{"formula": "V4AuAsN2(11-20)", "sg": "P-6m2, #187", "case": "7.5 Å thick film", "xc": "r²SCAN+SOC", "density of states within about 0.2 eV of the Fermi energy [states/eV per atom]": 0.695}
{"formula": "FeCo2B(010)", "sg": "Pnma, #62", "case": "6.5 Å thick film", "xc": "HSE", "density of states within about 0.2 eV of the Fermi energy [states/eV per atom]": 0.257, "spin polarisation of the electronic states near the Fermi level [%]": -7.47, "largest local magnetic moment (spin contribution) [μB]": 3.016}
{"formula": "Hf2TaSe6", "sg": "R-3, #148", "xc": "r²SCAN+D3(BJ)", "density of states within about 0.2 eV of the Fermi energy [states/eV per atom]": 0.404}
{"formula": "Zr6N5(110)", "sg": "C2/m, #12", "case": "13.9 Å thick film", "xc": "r²SCAN", "density of states within about 0.2 eV of the Fermi energy [states/eV per atom]": 0.429}
{"formula": "SrAu2Al2(100)", "sg": "P4/nmm, #129", "case": "8.9 Å thick film", "xc": "r²SCAN", "density of states within about 0.2 eV of the Fermi energy [states/eV per atom]": 0.451}
{"formula": "Pt2Sn(100)", "sg": "I4/mmm, #139", "case": "9.8 Å thick film", "xc": "r²SCAN+SOC", "density of states within about 0.2 eV of the Fermi energy [states/eV per atom]": 0.461}
{"formula": "Ni2AgCu5", "sg": "Pmm2, #25", "xc": "GAM", "density of states within about 0.2 eV of the Fermi energy [states/eV per atom]": 0.486}
{"formula": "Nb3VN4", "sg": "P3m1, #156", "xc": "HSE", "density of states within about 0.2 eV of the Fermi energy [states/eV per atom]": 0.234}
{"formula": "Rh4Pd", "case": "(001) film, ~14 Å thick ({110} of the parent cubic lattice)", "xc": "HISS", "density of states within about 0.2 eV of the Fermi energy [states/eV per atom]": 0.857}
{"formula": "Co4NiAl5(110)", "sg": "P4/mmm, #123", "case": "4.0 Å thick film", "xc": "LDA", "density of states within about 0.2 eV of the Fermi energy [states/eV per atom]": 1.187}
{"formula": "HfZr2Rh3", "case": "(001) film, thickness ≈ 15 Å, indices referred to the ordered cell", "xc": "optB86b-vdW", "density of states within about 0.2 eV of the Fermi energy [states/eV per atom]": 0.563}
{"formula": "TaRhAl2(110)", "sg": "P4/mmm, #123", "case": "12.4 Å thick film", "xc": "HSE", "remark": "doubtful", "density of states within about 0.2 eV of the Fermi energy [states/eV per atom]": 0.366}
{"formula": "TaWAu", "sg": "P4/nmm, #129", "xc": "GGA-PBEsol", "density of states within about 0.2 eV of the Fermi energy [states/eV per atom]": 0.696, "VRH shear modulus G [GPa]": 73.38, "Hill Young's modulus EH [GPa]": 200.6, "c11 [GPa]": 316.7, "c12 [GPa]": 242.1, "c13 [GPa]": 199.4}
{"formula": "Ta6NbCo6", "sg": "R-3m", "case": "(10-11) surface, 8.4 Å film", "xc": "HSE", "density of states within about 0.2 eV of the Fermi energy [states/eV per atom]": 0.751}
{"formula": "Co2NiCu2", "sg": "I4mm", "case": "(110) surface, 3.5 Å film", "xc": "vdW-DF-cx", "density of states within about 0.2 eV of the Fermi energy [states/eV per atom]": 1.083, "spin polarisation of the electronic states near the Fermi level [%]": -62.75, "largest local magnetic moment (spin contribution) [μB]": 1.774}
{"formula": "Nb4Pt(100)", "sg": "C2/m, #12", "case": "6.6 Å thick film", "xc": "GGA-PBEsol", "density of states within about 0.2 eV of the Fermi energy [states/eV per atom]": 1.451}
{"formula": "Zr4Sn2CN(11-20)", "sg": "P-3m1, #164", "case": "8.3 Å thick film", "xc": "LDA", "density of states within about 0.2 eV of the Fermi energy [states/eV per atom]": 0.525}
{"formula": "YPd2Sb", "sg": "P63/mmc", "xc": "vdW-DF2", "density of states within about 0.2 eV of the Fermi energy [states/eV per atom]": 0.611}
{"formula": "MoVTe4", "sg": "Cm, #8", "case": "sheet, 3-layer", "xc": "rVV10", "density of states within about 0.2 eV of the Fermi energy [states/eV per atom]": 0.545}
{"formula": "Ti2Nb3N5(010)", "sg": "C2/m, #12", "case": "4.3 Å thick film", "xc": "BLYP", "remark": "doubtful", "density of states within about 0.2 eV of the Fermi energy [states/eV per atom]": 0.683}
{"formula": "CaNiSi2", "sg": "P63/mmc", "case": "(11-20) surface, 7.7 Å film", "xc": "r²SCAN", "density of states within about 0.2 eV of the Fermi energy [states/eV per atom]": 0.390}
{"formula": "Fe3CoNi", "case": "(11-20) film, thickness: approx. 7 Å", "xc": "r²SCAN", "remark": "not the ground state", "density of states within about 0.2 eV of the Fermi energy [states/eV per atom]": 0.676, "spin polarisation of the electronic states near the Fermi level [%]": -58.98, "largest local magnetic moment (spin contribution) [μB]": 3.227}
{"formula": "Ta2Ni2GeSi", "sg": "Pmc21", "case": "(010) surface, 14.1 Å film", "xc": "HSE", "density of states within about 0.2 eV of the Fermi energy [states/eV per atom]": 0.490}
{"formula": "CrPd8", "sg": "I4/mmm, #139", "xc": "GGA-PBEsol", "remark": "not the ground state", "density of states within about 0.2 eV of the Fermi energy [states/eV per atom]": 1.619, "spin polarisation of the electronic states near the Fermi level [%]": 39.22, "largest local magnetic moment (spin contribution) [μB]": 2.569}
{"formula": "SrCa2Al", "sg": "P4mm", "case": "(110) surface, 5.4 Å film", "xc": "rMS-RPBEl", "remark": "doubtful", "density of states within about 0.2 eV of the Fermi energy [states/eV per atom]": 0.857}
{"formula": "Cd4FeOSe4", "sg": "I-4", "case": "(100) surface, 4.5 Å film", "xc": "LDA+SOC", "density of states within about 0.2 eV of the Fermi energy [states/eV per atom]": 0.168, "largest local magnetic moment (spin contribution) [μB]": 3.278, "maximum on-site orbital magnetic moment (absolute value) [μB]": 0.096}
{"formula": "TiMnSb(100)", "sg": "P4/nmm, #129", "case": "8.1 Å thick film", "xc": "r²SCAN", "remark": "doubtful", "density of states within about 0.2 eV of the Fermi energy [states/eV per atom]": 0.508, "spin polarisation of the electronic states near the Fermi level [%]": 14.30, "largest local magnetic moment (spin contribution) [μB]": 2.532}
{"formula": "Ba2Ca3Ag2", "sg": "C2/m", "case": "(110) surface, 8.4 Å film", "xc": "HSE", "density of states within about 0.2 eV of the Fermi energy [states/eV per atom]": 0.825}
{"formula": "Rh4Cu(110)", "sg": "I4/m, #87", "case": "12.6 Å thick film", "xc": "HISS", "density of states within about 0.2 eV of the Fermi energy [states/eV per atom]": 0.716}
{"formula": "SrRuSi3(100)", "sg": "I4mm, #107", "case": "6.3 Å thick film", "xc": "MGGAC", "density of states within about 0.2 eV of the Fermi energy [states/eV per atom]": 0.415}
{"formula": "SrIr2In2", "sg": "I4/mmm", "case": "(100) surface, 9.0 Å film", "xc": "MVS", "remark": "doubtful", "density of states within about 0.2 eV of the Fermi energy [states/eV per atom]": 0.389}
{"formula": "Au7Ag2In2(110)", "sg": "C2/m, #12", "case": "18.6 Å thick film", "xc": "r²SCAN+SOC", "density of states within about 0.2 eV of the Fermi energy [states/eV per atom]": 0.294}